Calculated properties

Calculations on Y on La's site next to Y on La's site in hexagonal La2O3 (P-3m1) (charge -1, spin 1/2, about C1 symmetry, nucleus: La with 7 O at 2.35 to 2.89 Å, with the most spin) with r²SCAN on HSE06 geometries (remark: the defect's images may have set the spin's place; the isotropic part lacks core polarization) yield an isotropic ¹³⁹La hyperfine coupling a of 0.43 MHz and an axial ¹³⁹La hyperfine coupling b (A∥ = a + 2b) of 5.51 MHz.

With r²SCAN on HSE06 geometries, we obtain for a lanthanum–titanium defect pair (La_Hf–Ti_Hf) in ordered Hf0.5Zr0.5O2 (Pc) (polar orthorhombic phase, Hf and Zr in alternate (001) planes, charge 0, spin 1/2, about C1 symmetry, nucleus: La with 8 O at 2.21 to 3.00 Å, part of the defect, 4.7 Å from the atom with the most spin) (remark: hardly checked against measurements for such a metal; a lower, rearranged state exists; the isotropic part lacks core polarization) an isotropic ¹³⁹La hyperfine coupling a of 29.2 MHz and an axial ¹³⁹La hyperfine coupling b (A∥ = a + 2b) of 12.3 MHz.

Calculations on a lanthanum–vacancy defect pair (La_Hf–v_O) in hafnium(IV) oxide (Pca21) (charge 0, spin 1/2, on the O site with 3 Hf at a mean 2.10 Å, about C1 symmetry, nucleus: La with 7 O at 2.30 to 2.82 Å, part of the defect, 3.68 Å from the atom with the most spin) with DD-PBE0 on HSE06 geometries (remark: hardly checked against measurements for such a metal; the electron may be partly the host's own; the isotropic part lacks core polarization) yield an isotropic ¹³⁹La hyperfine coupling a of 400 MHz and an axial ¹³⁹La hyperfine coupling b (A∥ = a + 2b) of 45.7 MHz.